Formula, Symmetry, Case, Method, Remark, Surface energy per unit area [J m-2]
hexagonal GaAg5 (21-30), "P-62m, #189", -, r2SCAN+rVV10, -, 1.22
tetragonal Sc5Te4 (310), "I4/m, #87", -, DFT-r2SCAN, -, 0.48
chalcopyrite BeGeP2 (111), -, -, DFT-r2SCAN, may be polar, 1.29
hexagonal SrLiP (10-12), "P63/mmc, #194", -, DFT-r2SCAN, -, 0.82
rhombohedral Al12MgSr7O24Se2 (10-14), "R3m, #160", -, DFT-r2SCAN, -, 1.33
tetragonal AlReFe2 (103), "P4/mmm, #123", -, DFT-r2SCAN, -, 2.63
rhombohedral VLiO3 (10-17), "R-3, #148", -, DFT-r2SCAN, -, 0.47
orthorhombic CuSi (110), "Immm, #71", -, DFT-r2SCAN, -, 0.94
cubic Ni3La3Sb4 (100), "I-43d, #220", spin-restricted, DFT-r2SCAN, -, 0.95
Pd5B2, C2/c, (201) surface, RPBE, -, 1.27
monoclinic MoZnSr2O6 (10-1), "P21/c, #14", -, DFT-r2SCAN, -, 0.94
Sr4Ta2O9, P-3c1, (0001) surface, DFT-r2SCAN, -, 0.61
orthorhombic AlMn4V3 (001), "Pmmm, #47", -, DFT-r2SCAN, -, 1.98
rhombohedral Bi2Ra3O8 (11-23), "R-3m, #166", -, DFT-r2SCAN, -, 0.53
NaAlSi3O8, P-1, (1-11) surface, DFT-r2SCAN, -, 1.39
rhombohedral Al7BeCu8O16 (01-12), "R-3m, #166", -, DFT-r2SCAN, -, 0.93